Computed values

When N on O's site next to Si on La's site in hexagonal La2O3 (P-3m1) (charge -1, spin 1/2, on the O site with 4 La at a mean 2.39 Å, about C1 symmetry, nucleus: La with 7 O at 2.41 to 2.94 Å, with the most spin) is calculated with DD-PBE0 on HSE06 geometries (remark: this charge is never the stable one; the cell is far too small for this state; the isotropic part lacks core polarization), the isotropic hyperfine constant a_iso of ¹³⁹La is 35.5 MHz and the lanthanum-139 axial hyperfine parameter b (with A∥ = a + 2b) is 11.2 MHz.